First-principles data

monoclinic Al₅GaP₂Sb₄ (space group Cm), +3% strain applied along the [010] axis by DFT (PBEsol) -> lattice parameter a 15.38 angstrom, length of lattice vector b 4.304 angstrom, c 9.944 angstrom, crystallographic density Dx 3.959 g cm⁻³, mean NN distance 2.525 angstrom, minimum first-shell coordination distance d_min of Al 2.446 angstrom